Calculated properties

Within B2GP-PLYP-D3(BJ)//ωB97X-D3(BJ), gaseous AsOCl2 (name: dichlorooxoarsenic) (remark: not checked against measurements) is found to have an IE_v of 10.83 eV, an adiabatic IE of 9.36 eV, an EA (vertical) of 3.73 eV, an adiabatic electron affinity of 4.38 eV and an anion vertical electron detachment energy (VEDE) of 4.83 eV.
gaseous NCl2Br (name: bromodichloroamine) was studied in B2GP-PLYP-D3(BJ)//ωB97X-D3(BJ), where its IE_v equals 10.10 eV.